Computed values

Crystal, Space group, Theory, Result
MgCd2O3, #36, DFT-r2SCAN, root mean square displacement (RMSD) of O along the crystallographic a axis at 298 K 0.095 Å; square root of the b-axis mean-square displacement of O at 298 K 0.097 Å; rms thermal displacement of O atoms parallel to c at 298 K 0.113 Å
Y3BiO3, #12, DFT-r2SCAN, root mean square displacement (RMSD) of O along the crystallographic a axis at 298 K 0.088 Å; square root of the b-axis mean-square displacement of O at 298 K 0.079 Å; rms thermal displacement of O atoms parallel to c at 298 K 0.102 Å
La2HfSe5, #62, DFT-r2SCAN, root mean square displacement (RMSD) of Se along the crystallographic a axis at 298 K 0.099 Å; square root of the b-axis mean-square displacement of Se at 298 K 0.086 Å; rms thermal displacement of Se atoms parallel to c at 298 K 0.088 Å
Sr6YCr(BO3)6, #148, r²SCAN+U, rms thermal displacement of Sr atoms parallel to c at 298 K 0.082 Å; rms thermal displacement of Sr atoms normal to the c axis at 298 K 0.084 Å; rms thermal displacement of Y atoms parallel to c at 298 K 0.068 Å; rms thermal displacement of Y atoms normal to the c axis at 298 K 0.075 Å; rms thermal displacement of Cr atoms parallel to c at 298 K 0.059 Å; rms thermal displacement of Cr atoms normal to the c axis at 298 K 0.067 Å
GaCrTeO6, #102, r²SCAN+U, rms thermal displacement of O atoms parallel to c at 298 K 0.059 Å; rms thermal displacement of O atoms normal to the c axis at 298 K 0.072 Å
AgZnPS4, Pna21, DFT-r2SCAN, root mean square displacement (RMSD) of Ag along the crystallographic a axis at 298 K 0.161 Å; square root of the b-axis mean-square displacement of Ag at 298 K 0.166 Å; rms thermal displacement of Ag atoms parallel to c at 298 K 0.140 Å; root mean square displacement (RMSD) of Zn along the crystallographic a axis at 298 K 0.116 Å; square root of the b-axis mean-square displacement of Zn at 298 K 0.119 Å; rms thermal displacement of Zn atoms parallel to c at 298 K 0.117 Å
C3H5AgOS2, #14, r²SCAN+rVV10, root mean square displacement (RMSD) of S along the crystallographic a axis at 298 K 0.160 Å; square root of the b-axis mean-square displacement of S at 298 K 0.130 Å; rms thermal displacement of S atoms parallel to c at 298 K 0.158 Å
CaSO3, #14, DFT-r2SCAN, root mean square displacement (RMSD) of O along the crystallographic a axis at 298 K 0.112 Å; square root of the b-axis mean-square displacement of O at 298 K 0.097 Å; rms thermal displacement of O atoms parallel to c at 298 K 0.103 Å
Tm(SeO3)Cl, #62, DFT-r2SCAN, root mean square displacement (RMSD) of Tm along the crystallographic a axis at 298 K 0.097 Å; square root of the b-axis mean-square displacement of Tm at 298 K 0.076 Å; rms thermal displacement of Tm atoms parallel to c at 298 K 0.079 Å; root mean square displacement (RMSD) of Se along the crystallographic a axis at 298 K 0.092 Å; square root of the b-axis mean-square displacement of Se at 298 K 0.094 Å; rms thermal displacement of Se atoms parallel to c at 298 K 0.095 Å
PbTa4O11, R32, DFT-r2SCAN, rms thermal displacement of Pb atoms parallel to c at 298 K 0.101 Å; rms thermal displacement of Pb atoms normal to the c axis at 298 K 0.105 Å; rms thermal displacement of Ta atoms parallel to c at 298 K 0.058 Å; rms thermal displacement of Ta atoms normal to the c axis at 298 K 0.071 Å; rms thermal displacement of O atoms parallel to c at 298 K 0.079 Å; rms thermal displacement of O atoms normal to the c axis at 298 K 0.087 Å
Rb2Ge2S5, #15, r²SCAN+rVV10, root mean square displacement (RMSD) of Rb along the crystallographic a axis at 298 K 0.187 Å; square root of the b-axis mean-square displacement of Rb at 298 K 0.188 Å; rms thermal displacement of Rb atoms parallel to c at 298 K 0.167 Å; root mean square displacement (RMSD) of Ge along the crystallographic a axis at 298 K 0.135 Å; square root of the b-axis mean-square displacement of Ge at 298 K 0.134 Å; rms thermal displacement of Ge atoms parallel to c at 298 K 0.137 Å
C8H10Mn3N8O10, #14, r²SCAN+rVV10, root mean square displacement (RMSD) of Mn along the crystallographic a axis at 298 K 0.116 Å; square root of the b-axis mean-square displacement of Mn at 298 K 0.108 Å; rms thermal displacement of Mn atoms parallel to c at 298 K 0.132 Å; root mean square displacement (RMSD) of C along the crystallographic a axis at 298 K 0.107 Å; square root of the b-axis mean-square displacement of C at 298 K 0.094 Å; rms thermal displacement of C atoms parallel to c at 298 K 0.122 Å